Computed values

Compound	Space group	System	Functional	Remark	Result
ordered AlAs$_{0.75}$P$_{0.25}$	Pm	-	PBE	doubtful: the gap is so narrow that the bands may be inverted	m$_h$* (harmonic average over directions) 0.247 m_e
hübnerite (manganese(II) tungstate)	-	(001) facet, 10.0 Å slab	PBEsol	-	ionization potential 5.33 eV
ordered Al$_{0.5}$In$_{1.5}$NP	R3m	-	LDA	-	ρ 5.268 g/cm³; mean NN distance 2.134 angstrom; lattice constant a 7.368 angstrom; c-axis length 18.56 angstrom; ⟨d$_{NN}$⟩ for Al 1.932 angstrom; ⟨d$_{NN}$⟩ for In 2.195 angstrom
ordered IrPdGe$_{0.5}$Si$_{0.5}$ (11$\bar{2}$0)	P3m1	4.1 Å film	LDA	-	WF 5.09 eV